Computed values

formula & system & method & on-site force constant of Ta (softest direction) [eV/Å²] & on-site force constant of Ta (intermediate direction) [eV/Å²] & on-site force constant of Ta (stiffest direction) [eV/Å²] \\
\hline
GaN (gallium nitride) & point defect Ta$_{i}$, charge +3 & r²SCAN & 16.8 & 31.7 & 42.7 \\